Calculated properties

crystal & space group & system & theory & remark & result \\
\hline
Ni$_{2}$CuAl$_{2}$ & R3m, rhombohedral & neutral Vac$_\text{Al}$ center (next to 6 Al, 3 Cu and 3 Ni), 35 atoms/cell & DFT-r2SCAN & - & avg. 1NN radial relaxation around the defect (+ outward, − inward) -0.018 Å; maximum change in position of a host atom 0.057 Å \\
HfZr$_{2}$S$_{3}$Se$_{3}$ & R3, rhombohedral & 2D sheet, 1L & r2SCAN+D3(BJ) & - & enthalpy of formation -1.64 eV per atom \\
BaSrAg2Zn2 & P-3m1 & neutral Ag vacancy, 24-atom cell & optB88-vdW & - & average DOS within approximately ±0.4 eV of the Fermi level 0.676 states/eV per atom \\
Zr$_{2}$Sn$_{3}$S$_{7}$Se$_{3}$ & Cm, monoclinic & 2D sheet, 1L & HISS & - & theoretical lowest direct bandgap 2.220 eV \\
Pd$_{2}$In & Pnma, orthorhombic & Pt$_\text{Pd}$ center (site 1 of 2), substitution level 1/16 & DFT-PBEsol & - & average DOS within approximately ±0.4 eV of the Fermi level 0.391 states/eV per atom \\
Sc4BiTeS2 & Pmmm & - & OFR2 & doubtful: it includes the strain energy of another functional's geometry & ΔH$_{mix}$ relative to Sc$_{4}$BiS$_{3}$ (Pmmm) and Sc$_{4}$BiTe$_{3}$ (Pmmm) 116.1 meV/atom \\
Zr$_{8}$C$_{3}$N$_{5}$ & Cm, monoclinic & neutral Vac$_\text{N}$ center (site 4 of 5), 48 atoms/cell & DFT-r2SCAN & doubtful & average DOS within approximately ±0.4 eV of the Fermi level 0.252 states/eV per atom \\
CaY$_{2}$Ag$_{6}$(10$\bar{1}$0) surface & P6/mmm, hexagonal & film thickness 14.0 Å & DFT (LDA) & - & work function φ 3.77 eV \\
WRhPtNi & I-4m2 & Zn substituting for Pt, 1 in 8 & DFT-HSE06 & doubtful: it includes the strain energy of another functional's geometry & ΔE$_{sub}$ 1.05 eV \\
Li3Ag6Au2 & C2/m & - & PET-OMAD-S (machine-learned potential) & - & V/N 15.9 Å3/atom \\
TiTa2NiAl8 & Fmmm & - & DFT-r2SCAN & - & theoretical electronic band gap 0.00 eV \\
Mo$_{6}$Ag(001) surface & Fmmm, orthorhombic & film thickness 15.8 Å & DFT-r2SCAN & - & nearest-neighbor distance averaged over all atoms 2.680 Å; film thickness (nucleus to nucleus) 13.47 Å; shortest interatomic distance 2.656 Å \\
SrCa$_{2}$In$_{2}$Ge & Cmcm, orthorhombic & neutral Vac$_\text{In}$ center, 36-atom supercell, referenced to the pure elements & r2SCAN+D3(BJ) & - & ΔE$_{f}$ 1.60 eV \\
EuIn$_{4}$ & - & (110) surface slab, thickness ≈ 9 Å & DFT-PBEsol & - & lattice parameter along the a axis 6.373 Å; unit-cell parameter b 9.894 Å; nearest-neighbor distance averaged over all atoms 2.998 Å; thickness between the outermost atoms 8.175 Å \\
Cu$_{3}$SbSe$_{4}$ & I$\bar{4}$2m, tetragonal & Na$_\text{Sb}$ center, substitution level 1/4 & SevenNet-0 (machine-learned potential) & - & ΔE$_{sub}$ -0.05 eV \\
NbO2 & P-1 & (100) surface, 8.3 Å film & vdW-DF2 & - & average DOS within approximately ±0.2 eV of the Fermi level 0.344 states/eV per atom \\
MoCo$_{8}$(001) surface & I4/mmm, tetragonal & film thickness 7.0 Å & DFT-PBEsol & doubtful & magnetic moment per atom 1.10 μB per atom \\
Zr$_{3}$S$_{2}$Te$_{4}$ & P3m1, trigonal & Nb$_\text{Zr}$ center (site 2 of 3), substitution level 1/12 & rev-vdW-DF2 & doubtful & average DOS within approximately ±0.4 eV of the Fermi level 0.355 states/eV per atom \\
CrIr$_{3}$(111) surface & Pm$\bar{3}$m, cubic & film thickness 6.5 Å & DFT-HSE06 & doubtful & magnetic moment per atom 0.53 μB per atom \\
SrBe$_{2}$P$_{2}$(100) surface & I4/mmm, tetragonal & film thickness 9.1 Å & LAK & doubtful: it includes the strain energy of another functional's geometry & surface energy per unit area 1.07 J/m² \\
Y2ZrRh3 & P-3m1 & - & PET-OMat-S (machine-learned potential) & - & C44 35.25 GPa; Poisson's ratio (Voigt–Reuss–Hill average) 0.366; polycrystalline P-wave velocity 4.521 km s⁻¹; shear sound speed (polycrystalline) 2.078 km s⁻¹; Θ$_{D}$ (elastic) 259.4 K \\
MoRu$_{4}$Ni$_{3}$ & Pmm2, orthorhombic & - & vdW-DF2 & - & average DOS within approximately ±0.4 eV of the Fermi level 1.387 states/eV per atom \\
black phosphorus & Cmce, orthorhombic & N$_\text{P}$ center, substitution level 1/24 & PET-MAD-S 1.6 (machine-learned potential) & doubtful: it includes the strain energy of another functional's geometry & ΔE$_{sub}$ 0.83 eV \\
In5N2P2Sb & I-4m2 & (100) surface, 5.9 Å film & DFT-HSE06 & - & theoretical electronic band gap 0.00 eV \\